First-principles data

When ruthenium aluminide [Pm-3m] (one-dimensional strain normal to (110), laterally clamped) is calculated with r2SCAN (remark: run without spin, though a magnetic state lies lower at the highest stress), the distance between the Ru-Al neighbours that the load stretches most (at 0% tensile strain) is 2.582 Å, the distance between the Ru-Al neighbours that the load stretches most (at 1.2% tensile strain) is 2.602 Å, the distance between the Ru-Al neighbours that the load stretches most (at 3% tensile strain) is 2.633 Å, the distance between the Ru-Al neighbours that the load stretches most (at 6% tensile strain) is 2.686 Å, the distance between the Ru-Al neighbours that the load stretches most (at 9% tensile strain) is 2.739 Å and the distance between the Ru-Al neighbours that the load stretches most (at 12% tensile strain) is 2.792 Å.